DFT results

Compound	System	Theory	Remark	Average ECN of La	Average nearest-neighbor bond length of La [angstrom]	avg. La partial charge (Bader) [e]	Nearest-neighbor La–La distance [angstrom]	Minimum distance r_min from La to the O vacancy site [angstrom]	Change in bond vectors far from the dopant atoms (mean) [angstrom]
freestanding (101)-oriented tetragonal HfO2 (P42/nmc) thin film with a thickness of 6 cation layers	indexed on a 3.6 × 3.6 × 5.2 Å cell, 1×2 cell, bare, doped with 2 La for Hf and 1 O vacancy per 89 Å² cell, dopants in the middle layers	r2SCAN+rVV10	not checked against measurements; the doped film is only metastable	7.85	2.423	2.16	6.13	4.01	0.15